According to RPBE//r2SCAN+rVV10, the removal of one surface atom as GeCl2(g) on Ge(100) 2×1 with both atoms of every dimer bearing one H, after 1.6 HCl per nm² have adsorbed (surface area of 1.28 nm² per cell) (remark: not checked against measurements; a rebuilt layer, which a real surface needn't reach; an upper bound) has an E_removal (easiest site found, any ligands from the surface) of 2.06 eV.
According to r2SCAN+rVV10, the removal of one surface atom as CF4(g) on initially bare diamond(100), with symmetric dimers (2×1), after adsorbing 4.0 HF per nm² (surface area of 1.01 nm² per cell) (remark: not checked against measurements; an upper bound; r2SCAN+rVV10's magnetism here may be an artefact) has an E_removal (easiest site found, any ligands from the surface) of 12.60 eV.